With HSE, we obtain for a neutral Se self-interstitial in ScAgSe2 in R3m (periodic cell with 28 atoms) a calculated largest gap near E_F of 1.726 eV and a calculated E_LUMO − E_HOMO of 1.726 eV.
With r²SCAN0, we obtain for HHgOF in P212121 a calculated largest gap near E_F of 3.729 eV and a calculated E_LUMO − E_HOMO of 3.729 eV.